[hybrid DFT (HSE06)] hexagonal lanthanum(III) oxide [P-3m1], complex of substitutional Sr on the La site and substitutional N on the O site, charge +3, spin 1/2, on the O site with 4 La at a mean 2.39 Å, about C1 symmetry, nucleus: Sr with 7 O at 2.42 to 2.86 Å and 1 N at 2.66 Å, part of the defect, 2.66 Å from the atom with the most spin (remark: the sign means little, as η is near 1): quadrupole coupling eQVzz/h of ⁸⁷Sr = 25.4 MHz, field-gradient asymmetry η = 0.90
[LAK on r²SCAN geometries] non-crystalline In2O3, In atom (bonded to 5 O; 3.18 Å from the defect) at interstitial H (charge +1; as a hydroxyl; nearest metals In at 2.6 Å, In at 2.7 Å, In at 2.8 Å, In at 2.9 Å and In at 2.9 Å) (remark: such values missed their lab check, which had only other elements; a learned potential made the glass): quadrupole coupling C_Q of ¹¹⁵In = -312 MHz
[hybrid DFT (HSE06)] cubic dysprosium(III) oxide, K at an interstitial site: distance from the K atom to its nearest neighbour, O (charge 0) = 2.41 Å
[DD-PBE0 on HSE06 geometries] monoclinic ZrO2 [P21/c], Bi on Zr's site, charge 0, spin 1/2, about C1 symmetry, nucleus: Zr with 7 O at 2.05 to 2.28 Å, 3.95 Å from the atom with the most spin (remark: this charge is never the stable one; the isotropic part lacks core polarization): axial ⁹¹Zr hyperfine coupling b (A∥ = a + 2b) = -1.33 MHz
[DFT (r2SCAN)] copper [Fm-3m], fully relaxed (111)[1-10] shear deformation: lowest phonon frequency (over a small supercell's wavevectors without the translations, negative if imaginary, at 10.5% shear strain) = 2.15 THz
[r²SCAN+rVV10//rev-vdW-DF2] reaction H2O* + O* → 2 OH* on Al/Rh-terminated RhAl(110) precovered with 8.9 O per nm², in-plane cell area 1.01 nm² (remark: the same calculation in rev-vdW-DF2 missed its lab check on clean surfaces' barriers; the surface itself rearranges; the layer rearranges into a higher form than its reference, and a lower one may exist; may include a further rebuilding of the surface): activation barrier from the separately adsorbed reactants = 0.46 eV, reverse activation barrier from the separately adsorbed products = 1.29 eV, energy of the transition state less that on the clean surface, both relative to the gas = -0.42 eV
[hybrid DFT (HSE06)] wurtzite GaN [P63mc], Cd on Ga's site next to In on Ga's site, charge +1, spin 1, about C1 symmetry, nucleus: Ga with 4 N at 1.94 Å, 3.9 Å from the atom with the most spin (remark: the isotropic part lacks core polarization): isotropic ⁶⁹Ga hyperfine coupling a = -47.4 MHz, axial ⁶⁹Ga hyperfine coupling b (A∥ = a + 2b) = 1.24 MHz
[ωB97X-D3(BJ)] first-order saddle point on the gas-phase ligand-exchange pathway from TaH(CH3)2Cl2 + BH3 to TaH2(CH3)Cl2 + BH2CH3, step 2 of 2 on the singlet surface: B-C distance (bond that the reaction forms) = 1.66 Å, B-C Mayer bond order (bond that the reaction forms) = 0.87
[hybrid DFT (HSE06)] oxygen monovacancy in the near-interface region of HfO2/SiO2 on (001) Si0.75Ge0.25 under Si-matched in-plane strain, a-SiO2, 1.3 Å from interface 1 = upper Si0.75Ge0.25(001) surface in contact with SiO2, 2×Si coordination (remark: one site in one model; one charge is only metastable; not converged with the cell's size; this method missed its lab check; includes rebonding): mass-weighted displacement ΔQ between the charge states (+2/0) = 17.6 amu^½ Å
[r²SCAN+rVV10] amorphous SiO2 with 4.1 F per nm², etch step (*O)SiF3 + Cl(g) → *O• + SiClF3(g) (Cl• breaking the last Si-O back bond, from the Si side; once the site has reacted with 1 HF), at a site where one Si atom starts bonded to F at 1.56, F at 1.56, F at 1.57, O at 1.60 Å, 1.45 nm² cell (remark: not checked against measurements; one patch of a glass that a learned potential made; one site of one small amorphous model; the surface is metastable, as it has a lower form; without the halogen atom's spin-orbit coupling): adsorption energy before reaction (negative if bound) = -0.25 eV, reaction energy (from the separated reactants to the separated products) = 1.24 eV, reaction energy (from the separated reactants to the adsorbed products, before desorption) = 0.77 eV
[DFT (r2SCAN)] Ge-site-doped SiGe (F-43m) with 3.7×10²⁰ V atoms per cm³ (1.56% of that sublattice), neutral dopants arranged periodically in an ordered alloy, fixed undoped r2SCAN cell, without spin-orbit interaction (remark: not checked against measurements): dopant scattering potential for holes (rms matrix element times cell volume, between states 0.49 Å⁻¹ apart and 0.26 eV from the band edge) = 45 eV Å³
[HSE06-D3(BJ)//r²SCAN+rVV10] clean InAs (110) facet, neutral Cd atom on In's site, A = 1.57 nm² per surface cell (remark: r2SCAN+rVV10 missed its lab check; its electronic state is in doubt): segregation energy from the sixth atomic layer to the top atomic layer (negative if favourable) = -0.39 eV, segregation energy from the sixth atomic layer to the second atomic layer (negative if favourable) = 0.01 eV, segregation energy from the sixth atomic layer to the third atomic layer (negative if favourable) = -0.02 eV, segregation energy from the sixth atomic layer to the fourth atomic layer (negative if favourable) = -0.01 eV
[DFT (LDA)] bilayer of BiTeBr (Te-Bi-Br from the bottom) in AbC CbA stacking, stacking notation starts at the bottom, capitals mark anions (remark: not checked against measurements): energy relative to AbC AcB stacking = 78.73 meV per unit cell, interlayer spacing between the facing atomic planes = 3.722 Å, electrostatic potential step (vacuum above minus below) = -1330.6 mV
[hybrid DFT (HSE06)] o-hafnium dioxide [Pca2_1], complex of substitutional Ti on the Hf site and substitutional Mg on the Hf site, minimum-energy configuration at every charge state (remark: not checked against measurements): change in formation energy at a hydrostatic volume change of -1.5% (charge -2, Fermi level at the valence band top) = -30 meV, change in formation energy at a hydrostatic volume change of +1.5% (charge -2, Fermi level at the valence band top) = -2 meV, change in formation energy at -2% biaxial strain in the (001) plane (charge -2, Fermi level at the valence band top) = -242 meV, change in formation energy at +2% biaxial strain in the (001) plane (charge -2, Fermi level at the valence band top) = -30 meV, change in formation energy at -1% strain under uniaxial stress along [100] (charge -2, Fermi level at the valence band top) = -42 meV, change in formation energy at +1% strain under uniaxial stress along [100] (charge -2, Fermi level at the valence band top) = 16 meV
[rev-vdW-DF2 + harmonic transition-state theory] N ingress at the Al-terminated (110) face of Al3Ti, N coverage 5.7 nm⁻² (4 per cell), least strongly bound atom, lowest-energy subsurface site at depth ≤ 2.15 Å → lowest-energy site at depth 2.15–5 Å, others stay on the surface (remark: not checked against measurements; a lower route may have been missed): log10 of the rate constant in s⁻¹ (200 °C) = 1.6, log10 of the rate constant in s⁻¹ (300 °C) = 3.6, log10 of the rate constant in s⁻¹ (400 °C) = 5.0
[r²SCAN+rVV10] SiMe3Cl adsorbed on graphite(0001), intact molecule, surface coverage 0.77 nm^-2: shortest nonbonded distance from adsorbate H to surface C = 2.74 Å
[rev-vdW-DF2] subsurface interstitial O under the Rh(100) surface, the most weakly bound atom of an adsorbed layer of 5.2 O atoms/nm² (3 per cell), with the others left on the surface, most stable site 2.15 to 4.3 Å deep (remark: metastable, as a structure with another adatom moved lies lower): height of O above the clean surface's top atoms = -3.03 Å, distance from O to the nearest Rh = 1.92 Å, distance from O to the nearest other O of the layer = 5.77 Å, Bader charge of O = -0.82 e
[ωB97X-D3(BJ)] NbCl4F + HF → NbCl3F2 + HCl protolysis transition state in the gas phase, on the singlet potential energy surface: H-Cl distance (forming bond) = 1.51 Å, H-Cl Mayer bond order (forming bond) = 0.54
[optB88-vdW on rev-vdW-DF2 geometries] adsorbate-free θ-phase TaN(0001) with Ta as the top layer, ordered monolayer of the thiol C4H10S (R-SH → RS* + ½ H2, R = butyl) (remark: not checked against measurements; the uncoated surface has a lower, rebuilt form; a small difference, which magnifies errors): reaction energy per added molecule (on going from 3.84 to 4.48 per nm², negative if favourable) = -3.5 eV, reaction energy per added molecule (on going from 4.48 to 5.38 per nm², negative if favourable) = -1.5 eV
[r²SCAN+rVV10] bare W(110) slab, surface W atom (bonded to 10 W, and to 3 C of the adsorbate; 0.1 Å above the adsorbate-free surface's top heavy atom) beside intact adsorbed Mo(C6H6)2, surface concentration Γ = 0.88 nm⁻² (remark: partly dissociated, with a bond stretched by over 18%): shortest bond length W-W = 2.74 Å, longest bond length W-W = 3.15 Å, shortest bond length W-C (to the adsorbate) = 2.11 Å, longest bond length W-C (to the adsorbate) = 2.45 Å
[optB88-vdW//rev-vdW-DF2] decomposition of adsorbed SiH(CH3)3 to adsorbed SiH(CH3)2 and adsorbed CH3 on Mo(110) with 10.7 preadsorbed F atoms per nm², in-plane cell area 1.12 nm² (remark: the same calculation in rev-vdW-DF2 missed its lab check on clean surfaces' barriers; the layer has a lower arrangement that the search missed; the layer rearranges into a higher form than its reference, and a lower one may exist; only an estimate, as no saddle converged): energy of the transition state relative to the gas-phase reactant = 0.34 eV
[binary-encounter-Bethe (BEB) theory on G0W0 levels//ωB97X-D3(BJ)] gaseous GaMe3(C2H4), name: (ethylene)trimethylgallium (remark: not checked against measurements): total electron-impact ionization cross section at 70 eV = 19.0 Å², total electron-impact ionization cross section at 100 eV = 18.4 Å², total electron-impact ionization cross section at 200 eV = 14.6 Å², total electron-impact ionization cross section at 500 eV = 8.72 Å², total electron-impact ionization cross section at 1000 eV = 5.37 Å²
[r²SCAN ΔSCF on r²SCAN+rVV10 geometries] adsorbate-free CoSi2(111) cut to expose an intact Si-Co-Si sandwich layer, Cl atom (bonded to Si of the surface) of reacted MoOCl4 (split into Cl2MoO (on Co and Si), Cl (on Si) and Cl (on Co and Si)), surface concentration Γ = 0.91 nm⁻² (remark: its lab check passed, but had no case like this; other products may be lower): core-level Cl 2p3/2 binding energy (from the Fermi level, calibrated to one measured line) = 198.32 eV
[PBEsol with spin-orbit coupling] 1L GaInSe3 (α-In2Se3 prototype, bottom→top Se-Ga-Se-In-Se), polar initial geometry, 4-coordinated metal lower and 6-coordinated metal upper, then relaxed (remark: not checked against measurements): computed band gap = 0.33 eV
[r²SCAN with a full core hole] amorphous indium zinc oxide with an atomic In:Zn ratio of 5:1, O atom (neighbours Zn at 2.03 Å (which has 4 O), In at 2.15 Å (6 O), In at 2.15 Å (6 O), In at 2.39 Å (6 O)), defect-free quenched configuration #4, spectral broadening 1 eV, measured ZnO peak used as the energy calibration standard (remark: not checked against measurements; a learned potential made the glass): peak cross-section of the O K-edge absorption (1st of 3 peaks) = 0.93 Mb, peak cross-section of the O K-edge absorption (2nd of 3 peaks) = 0.91 Mb, peak cross-section of the O K-edge absorption (3rd of 3 peaks) = 0.70 Mb
[ωB97M-V/SMD//B3LYP-D4] the second transition state in the aqueous oxidation of the Si-Ge bond of Si(GeH3)(OH)2-GeH3 (a cluster model of SiGe) by H2SO5, 3 further explicit waters, etchant at 1 mol/L, its parts already together, multistep oxidation; at this point: Ge-O forms, Si-Ge breaks, O-O breaks and 2 H transfers: Si-Ge Wiberg bond order (bond to the leaving group) = 0.76, intrinsic atomic orbital charge on the central Si = 1.21 e, intrinsic atomic orbital charge on the leaving Ge = 0.17 e
[PBEsol with a finer k-mesh on r²SCAN+rVV10 geometries] wurtzite-phase Al0.67Sc0.33N(0001) layer between two molybdenum (110) contacts held at the same potential, 8 cation planes thick, ordered alloy with zigzag chains of the rarer cation, bcc Mo strained to fit the film, abrupt single-domain model, with Pt in place of the metal of the electrode's first plane at its top interface, at the top electrode (remark: the same calculation in r2SCAN+rVV10 missed its lab check; an electrode reconstructed; includes any change in the interface's bonding): change in the electron barrier on polarization switching (pointing away from the electrode minus toward it) = 0.16 eV
[RPBE//r²SCAN+rVV10] amorphous Ta2O5 with 4.7×10¹⁴ OH/cm², reaction O-H* + O-TiCl3* → (O)2TiCl2* + HCl (later ligand exchange; following O-H* + TiCl4 → O-TiCl3* + HCl; the grafted Ti is bonded to two O and one OH of the surface), A = 1.27 nm² per surface cell (remark: not checked against measurements; may be largely strain; one patch of a glass that a learned potential made): reaction energy (to the separated products) = -0.21 eV, reaction energy (to the adsorbed products, before desorption) = -0.20 eV, desorption energy of the gaseous product = -0.01 eV
[r²SCAN+rVV10] 2×1-reconstructed Si(100) surface with each dimer atom capped by a single hydrogen atom, reaction Si-H* + BCl3 → Si-Cl* + BHCl2 (ligand's swap with surface hydrogen), in-plane supercell area of 1.18 nm² (remark: its k-points omit Γ, so the gap may be too wide): highest occupied level of the slab (before the step, relative to vacuum) = -5.25 eV, lowest unoccupied level of the slab (before the step, relative to vacuum) = -3.56 eV, highest occupied level of the slab (after the step, with any gaseous product gone, relative to vacuum) = -5.46 eV
[transition-state theory with Eckart tunneling on r²SCAN-D4//ωB97X-D3(BJ)] gas-phase reaction of Rh(hfac)(CO)2 with Si2H6 to give Rh(SiH3)2(hfac)(CO)2, hfac: hexafluoroacetylacetonate (remark: the same calculation in ωB97M-V missed its lab check on rates; may be far slower at low pressure): log10 of the rate constant in cm³ molecule⁻¹ s⁻¹ (100 °C, high-pressure limit) = -23.9, log10 of the rate constant in cm³ molecule⁻¹ s⁻¹ (200 °C, high-pressure limit) = -22.0, log10 of the rate constant in cm³ molecule⁻¹ s⁻¹ (300 °C, high-pressure limit) = -20.7, log10 of the rate constant in cm³ molecule⁻¹ s⁻¹ (400 °C, high-pressure limit) = -19.8
[HSE06 on r²SCAN geometries] AlAs:C (F-43m, [C] = 1.4×10²¹ cm⁻³, 6.25% of the As sublattice), periodic charge-neutral doping, pristine r2SCAN lattice constants, SOC not included (remark: this method missed its lab check): optical effective mass (undoped host with as many holes in rigid bands) = 0.554 m_e, unscreened plasma energy (undoped host with as many holes in rigid bands) = 1.84 eV
[r²SCAN-D4//ωB97X-D3(BJ)] initial complex formed between Rh(OH)2Cl and H2O in the gas phase before protolytic cleavage to Rh(OH)3 and HCl, in the singlet electronic state (remark: not checked against measurements): enthalpy at 298 K relative to the separated reactants = -66.2 kJ/mol